First-principles data

Ga₇P₃As₄ [Imm2], neutral As vacancy (site 4 of 4), supercell of 28 atoms by r²SCAN+SOC => calculated largest gap near E_F 0.210 eV, calculated E_gap (HOMO-LUMO) 0.000 eV
ScZr₁₂Al₃ [P4/mmm] by HSE03 => DOS within ~0.4 eV of E_F 0.870 states/eV per atom
PbCd5S3Te3 [Cm], neutral Te vacancy (next to 2 Cd and 2 Pb), 36-atom cell, from the pure elements by PBEsol => formation energy E_f 0.91 eV
Ti₂MnIn [P4/mmm], Tl incorporated on the In sublattice, 1 of 8 replaced by MACE-MPA-0 (machine-learned potential) (remark: doubtful: it relaxed to a cell whose proportions differ from the given one's by over 8%) => substitution energy E_sub 0.61 eV
VRu2Si [P4/mmm] by HISS (remark: doubtful) => DOS within ~0.4 eV of E_F 0.207 states/eV per atom, spin polarization ratio near the Fermi energy 94.53 %
ordered CaIn₀.₅Ga₀.₅N [P4mm] by HSE06 (remark: doubtful) => DOS within ~0.4 eV of E_F 0.083 states/eV per atom
IrRh₂NiAl₄ [R3̄m], (101̄0)-oriented surface, 3.6 Å thick film by HSE06 => DOS within ~0.2 eV of E_F 0.229 states/eV per atom
SrSn₂Te₃ [P3̄m1], (112̄0)-oriented surface, 9.0 Å thick film by HSE06 => surface energy γ 0.28 J/m^2
MoAl₄ [I4/m] by SevenNet-0 (machine-learned potential) (remark: doubtful: it relaxed to a cell whose proportions differ from the given one's by over 8%) => formation enthalpy -0.33 eV per atom
MgAl₂GeN₄ [I4̄2m], (1 0 0)-oriented surface, 11.3 Å thick film by r²SCAN-L => E_vac − E_CBM 5.80 eV
Ta₃WSe₈, neutral Ta vacancy (site 1 of 3) in a sheet, relative to the pure elements, supercell of 36 atoms by PBEsol => formation energy E_f 4.94 eV
BaLaAuTe3 [P21/m], neutral Te vacancy (next to 2 Ba and 3 La), 24-atom cell, from the pure elements by PBEsol (remark: doubtful) => formation energy E_f 3.61 eV